TiN (100), bare, reaction MoO2Cl2 → MoO2Cl* + Cl* at a full inhibitor layer of butanal (bound by butanal → C4H7O* + ½ H2; 5.6 per nm²), 1.78 nm² surface unit cell, gas-phase pressure of 10 Pa / transition-state theory on rev-vdW-DF2//r2SCAN+rVV10 (remark: not checked against measurements; from a constrained structure, not a true saddle; its electronic state is in doubt; the top may be a constrained point on the way into the layer; with estimated vibrations) / Arrhenius activation energy of the reaction from the adsorbed state at 400 °C: 1.09 eV / log k (base 10, k in s⁻¹) for the surface reaction from the adsorbed state at 400 °C: 4.0 / log10 of the forward turnover frequency in s⁻¹ at 400 °C, neglecting the reverse reaction: -5.5
clean (110) facet of W, reaction Mo(NtBu)2(NMe2)2 → Mo(NtBu)2(NMe2)* + NMe2* (Mo(NtBu)2(NMe2)2 = bis(tert-butylimido)bis(dimethylamido)molybdenum) at a full inhibitor layer of bis(dimethylamino)dimethylsilane (bound by SiMe2(NMe2)2 → SiC4H12N* + C2H6N*; 1.3 per nm²), 1.48 nm² surface unit cell, gas-phase pressure of 10 Pa / transition-state theory on r2SCAN+rVV10 (remark: not checked against measurements; the inhibitors move aside, over an unknown barrier; with estimated vibrations) / Arrhenius activation energy of the reaction from the adsorbed state at 250 °C: 3.05 eV / log10 of the frequency factor for reaction of the adsorbed molecule in s⁻¹ at 250 °C: 9.3 / log k (base 10, k in s⁻¹) for the surface reaction from the adsorbed state at 250 °C: -20.1 / log10 of the probability of reaction per gas-surface collision at 250 °C: -33.4
amorphous Ta₂O₅ film surface with an areal OH density of 4.7/nm², reaction O-H* + Ru(dmpd)2 → O-Ru(dmpd)* + Hdmpd (Ru(dmpd)2 = bis(2,4-dimethylpentadienyl)ruthenium), 1.27 nm² surface unit cell, gas-phase pressure of 10 Pa / transition-state theory on ωB97M-V//r2SCAN+rVV10 (remark: r2SCAN+rVV10 missed its lab check on sticking probabilities; a higher saddle may lie on the way; an upper limit; one patch of a glass that a learned potential made; the slab has a lower form) / Arrhenius activation energy of the reaction from the adsorbed state at 250 °C: 0.60 eV / log k (base 10, k in s⁻¹) for the surface reaction from the adsorbed state at 250 °C: 6.7 / log10 of the probability of reaction per gas-surface collision at 250 °C: 0.0
amorphous Al₂O₃ film surface with an areal OH density of 7.2/nm², reaction O-[C2H6ClSi]* + MoO2Cl2 → O-MoOCl2(O[C2H6ClSi])* at a full inhibitor layer of dichlorodimethylsilane (bound by SiMe2Cl2 + H* → SiC2H6Cl* + HCl; 3.6 per nm²), less one molecule per cell,, 1.11 nm² surface unit cell, gas-phase pressure of 10 Pa / transition-state theory on ωB97M-V//r2SCAN+rVV10 (remark: not checked against measurements; one patch of a glass that a learned potential made; the slab has a lower form; with estimated vibrations) / Arrhenius activation energy of the reaction from the adsorbed state at 400 °C: 0.88 eV / log k (base 10, k in s⁻¹) for the surface reaction from the adsorbed state at 400 °C: 4.8 / base-10 logarithm of the reverse rate coefficient in s⁻¹ at 400 °C: 2.8 / log10 of the forward turnover frequency in s⁻¹ at 400 °C, neglecting the reverse reaction: -3.4
amorphous Si3N4 with 4.3 NH2 and 4.3 NH per nm², reaction [C5H7O2]* + Hf(OtBu)4 → OtBu* + [C5H7O2]Hf(OtBu)3 (Hf(OtBu)4 = tetrakis(tert-butoxo)hafnium) at a full inhibitor layer of acetylacetone (enol) (bound by Hacac + NH2* → C5H7O2* + NH3; 3.4 per nm²), 1.16 nm² cell, gas at 10 Pa / transition-state theory on HSE06-D3(BJ)//r2SCAN+rVV10 (remark: not checked against measurements; crowded by its periodic images; from a constrained structure, not a true saddle; its edge-sharing tetrahedra may be unusually reactive; one patch of a glass that a learned potential made; the slab has a lower form; with estimated vibrations) / Arrhenius activation energy of the reaction from the adsorbed state at 250 °C: 7.48 eV / log k (base 10, k in s⁻¹) for the surface reaction from the adsorbed state at 250 °C: -62.1
amorphous WO₃ slab with a surface OH density of 4.1 per nm², modeling the native oxide on tungsten, reaction [C4H12NSi]H* + MoO2Cl2 → [C4H12NSi]MoO2Cl* + HCl at a full inhibitor layer of bis(dimethylamino)dimethylsilane (bound by SiMe2(NMe2)2 + 2 H* → SiC4H13N* + C2H7N; 2.0 per nm²), 1.46 nm² surface unit cell, gas-phase pressure of 10 Pa / transition-state theory on r2SCAN+rVV10 (remark: not checked against measurements; from a constrained structure, not a true saddle; one patch of a glass that a learned potential made; other bonds change too; the reference layer relaxed to a lower form; with estimated vibrations) / Arrhenius activation energy of the reaction from the adsorbed state at 400 °C: 0.91 eV / log10 of the frequency factor for reaction of the adsorbed molecule in s⁻¹ at 400 °C: 13.2 / log k (base 10, k in s⁻¹) for the surface reaction from the adsorbed state at 400 °C: 6.4 / log10 of the probability of reaction per gas-surface collision at 400 °C: -5.0
amorphous SiO₂ film surface with an areal OH density of 4.1/nm², reaction [C4H10O3P]* + Ru(dmbd)(CO)3 → [C4H10O3P]Ru(dmbd)(CO)2* + CO (Ru(dmbd)(CO)3 = tricarbonyl(2,3-dimethylbutadiene)ruthenium) at a full inhibitor layer of butylphosphonic acid (bound by BuPO3H2 + OH* → PC4H10O3* + H2O; 3.4 per nm²), less one molecule per cell,, 1.45 nm² surface unit cell, gas-phase pressure of 10 Pa / transition-state theory on r2SCAN+rVV10 (remark: not checked against measurements; a higher saddle may lie on the way; an unconfirmed saddle; one patch of a glass that a learned potential made; the reference layer relaxed to a lower form; the slab has a lower form; with estimated vibrations) / Arrhenius activation energy of the reaction from the adsorbed state at 250 °C: 1.71 eV / log10 of the frequency factor for reaction of the adsorbed molecule in s⁻¹ at 250 °C: 13.7 / log k (base 10, k in s⁻¹) for the surface reaction from the adsorbed state at 250 °C: -2.8 / base-10 logarithm of the reverse rate coefficient in s⁻¹ at 250 °C: 11.1 / log10 of the probability of reaction per gas-surface collision at 250 °C: -14.5
amorphous HfO₂ film surface with an areal OH density of 6.7/nm², reaction O-H* + HfCl4 → O-HfCl3* + HCl at a full inhibitor layer of acetic acid (bound by AcOH + OH* → C2H3O2* + H2O; 6.7 per nm²), less one molecule per cell,, 1.19 nm² surface unit cell, gas-phase pressure of 10 Pa / transition-state theory on optB88-vdW//r2SCAN+rVV10 (remark: not checked against measurements; from a constrained structure, not a true saddle; one patch of a glass that a learned potential made; with estimated vibrations) / Arrhenius activation energy of the reaction from the adsorbed state at 250 °C: 1.69 eV / log k (base 10, k in s⁻¹) for the surface reaction from the adsorbed state at 250 °C: -3.1 / log10 of the probability of reaction per gas-surface collision at 250 °C: -5.5